Calculated properties

PET-OMAD-S (machine-learned potential) run on Ga2Al4P5As (P3m1, trigonal) (remark: without LO-TO splitting) finished: highest optical phonon frequency at Γ = 458 1/cm
HSE06 run on WRu2Ni (P4/mmm, tetragonal) finished: cell volume per atom = 13.1 Å^3/atom
SevenNet-l3i5 (machine-learned potential) run on Ru5NiSi6 (C2/m, monoclinic), -1% axial strain in the [010] direction finished: energy relative to the unstrained structure = 0.747 meV atom⁻¹, stress along the uniaxial loading direction (positive for tension) = -1.913 GPa
r²SCAN+D4 run on Bi4Se3Te3 (R3m, rhombohedral) finished: calculated Eg (direct) = 0.488 eV
optB88-vdW run on C6H18AlCl3N2 (Pnma, orthorhombic), +2% axial strain in the [100] direction (remark: doubtful: the result may have an error that comes from the set-up or the analysis) finished: electron band mass = 1.36 m_e
vdW-DF-cx run on BaCuPS4 (I-4, tetragonal) (remark: doubtful: it includes the strain energy of another functional's geometry) finished: formation energy = -0.92 eV/atom
r²SCAN+D3(BJ) run on PtPdSe3S (C2/m, monoclinic), ordered P-1 structure with 46% unlike-atom pairs finished: density = 8.070 g/cm3, mean nearest-neighbor separation = 2.454 Å, cell length a = 12.86 Å, b = 7.382 Å, length of lattice vector c = 4.946 Å, ∠(a, c) of the conventional cell = 90.69 degrees
r²SCAN run on K3BiAs6Se12 (P-3, trigonal), +1% axial strain in the [1-100] direction finished: energy relative to the unstrained structure = 0.269 meV atom⁻¹, stress along the uniaxial loading direction (positive for tension) = 0.332 GPa, hole conductivity effective mass (directional harmonic mean) = 1.345 m_e
HSE06 run on YPd2Zn (Pmma, orthorhombic) finished: electronic DOS in a window of about ±0.2 eV centered on the Fermi energy = 0.386 states/eV per atom
r²SCAN run on In2B2Al3As7 (R3m, rhombohedral), -3% biaxial strain parallel to (0001), zero out-of-plane strain finished: mean nearest-neighbor separation = 2.291 Å, shortest B–X distance (X in the first shell) = 2.040 Å, longest B bond length in the first coordination shell = 2.065 Å
GAM run on Fe7Ni3 (C2/m) (remark: doubtful: it includes the strain energy of another functional's geometry) finished: formation energy = 0.07 eV/atom
GGA-PBEsol run on TaPdAg (I4mm) finished: cell volume per atom = 16.1 Å^3/atom